Calculated properties

BiSbTe$_{3}$ in #11, nanosheet, 1 monolayer
functional: HSE06@PBE
ionisation energy: 5.3 eV

W2S3Te in Pmn21, sheet, 1 layer
functional: HSE06@PBE
calculated energy band gap: 2.1 eV

Zn$_{3}$SiSe in #156, nanosheet, 3-layer
functional: r²SCAN+rVV10
DOS near E$_{F}$ (about ±0.2 eV): 0.161 states/eV per atom

ordered In$_{0.5}$Ga$_{0.5}$AlO$_{3}$ in #146, silicon at the gallium position ($\mathrm{Si_{Ga}}$), 1 out of 4
functional: DFT (PBEsol)
length of lattice vector a: 5.023 Å
lattice parameter c: 13.45 Å
⟨d$_{NN}$⟩ (dopant site, 6-fold coordination): 1.824 Å
relative change in mean atomic volume: -0.273 %

beta-molybdenum digermanide, ε$_{biaxial}$ = +1%, strain plane (001)
functional: SCAN
DOS near E$_{F}$ (about ±0.4 eV): 0.191 states/eV per atom

Pb4TeSe3 in Pm-3m, neutral Cu interstitial, 32-atom cell, from the pure elements
functional: PET-OMAD-S (machine-learned potential)
defect formation energy: 0.6 eV

In$_{3}$Ga$_{2}$AlP$_{6}$ in #156, neutral gallium self-interstitial ($\mathrm{Ga_{i}}$), 36-atom simulation cell
functional: DFT (PBEsol)
greatest distance moved by any host atom: 0.111 Å

ilmenite-type LiNbO3 in R-3, (10-11) surface, 17.3 Å film
functional: HSE06@PBE
calculated energy band gap: 5.6 eV
experimental value: bulk LiNbO3 (R3c): band gap 4.19 eV (ultraviolet reflectivity)

zinc-blende cadmium selenide(110) surface, 6.5-Å-thick slab
functional: DFT (PBEsol)
conduction band minimum below the vacuum level: 4.2 eV
experimental value: CdSe (P63mc): electron affinity 4.95 eV (approximate value)

tin(0001) surface in #194, H-capped slab of thickness 15.3 Å
functional: PBE+D3(BJ)
calculated energy band gap: 0.0 eV
experimental value: bulk Sn (α, Fd-3m): band gap 0.0 eV (0 K)

ordered Sn$_{0.5}$Ge$_{0.5}$Se in #26, nanosheet, 2-layer
functional: DFT-LDA
hole effective mass (harmonic mean over directions): 0.249 m_0

ordered Mg$_{0.75}$Zn$_{0.25}$O in #65, neutral oxygen vacancy ($\mathrm{V_{O}}$) (next to 4 Mg and 2 Zn), 32-atom simulation cell
functional: DFT (PBE)
average outward relaxation of the first-neighbor shell around the defect: -0.045 Å
greatest distance moved by any host atom: 0.306 Å